Computed values

Q: What does r2SCAN meta-GGA give for monoclinic ScZr2N3 (C2/m) (spin-orbit: if heavy)?
A: The resistivity at 300 K of a square wire 8 nm wide in r2SCAN, with any correction for spin-orbit coupling is 31.2 μΩ cm.

Q: What does r2SCAN meta-GGA give for Y2NiZnSi2 (Pmm2)?
A: The volume is 19 Å³/atom.

Task: estimate the r2SCAN meta-GGA result for tetragonal MgHf2 (001) (I4/mmm).
Answer: surface energy 1.4 J/m2

Q: What does HSE06+D3 give for Cu2ZnSiTe4 (I-42m)?
A: The net magnetic moment is 0.0 μB/atom.